Compound & Space group & Case & Method & Remark & Effective volume of one added silver atom [Å3] \\
\hline
Ti2S & Pnnm & interstitial Ag & r2SCAN & with one S atom pushed out of its site & 29.0 \\